Simulation summary

Within rev-vdW-DF2, the reaction Ni(CH3CH(CH3)NCHCHNC(CH3)CH3)* → Ni* + CH3CH(CH3)NCHCHNC(CH3)CH3* on Ni/Si-terminated NiSi(111) (remark: the saddle has no imaginary mode on a rigid slab; the barrier may be far too high, as the path may not begin at the reactant's lowest pose) is found to have a Ni-N distance in the transition state (breaking bond) of 2.68 Å, a net Bader charge on the adsorbate in the transition state of -1.57 e and a zero-point correction to the forward barrier of -0.01 eV.